Simulation summary

DFT-r2SCAN run on La3Cu2Al3 [Cmcm] finished: mean Bader effective charge QB of La = 1.15 e, mean Bader effective charge QB of Cu = -1.37 e, mean Bader effective charge QB of Al = -0.23 e